We ran GGA-PBEsol on neutral V_Ga (site 3 of 3) in a sheet of gallium monotelluride (GaTe) (36-atom cell) and found that its work function is 5.14 eV.

When AlBN₂ (P4̄m2, #115) is calculated with LDA, the highest zone-center phonon frequency of the computed cell is 952.3 cm^-1.

When Al₈C₃Ge₃ (Cm, #8) is calculated with LDA, the enthalpy of formation is 0.13 eV/atom.

We ran GGA-PBE on MnP-type platinum monosilicide (0 1 0) (3.6 Å film) and found that its density of states within about 0.2 eV of the Fermi energy is 0.587 states/eV per atom.

We ran PBEsol+D3(BJ) on a (0001) film of silicon(IV) oxide (SiO₂) (about 7 Å thick, with S for the outermost O) and found that its computed direct band gap is 3.262 eV.

When WTiO₄ (P4̄2₁m, #113) is calculated with r²SCAN, the enthalpy of formation is -2.64 eV/atom.

We ran r²SCAN on Sb substituting for Zn in HgZnS2 (R3m) (1 in 7) and found that its unit cell dimension a is 4.050 Å, its c-axis lattice parameter is 19.76 Å, its mean dopant–neighbour distance over the 4 closest atoms is 2.674 Å and its volume change per atom is 3.186 %.

When Mo₂ZrHfC₄ (0 1 0) (C2/m, #12) (6.3 Å film) is calculated with GGA-PBEsol, the computed energy band gap is 0.00 eV.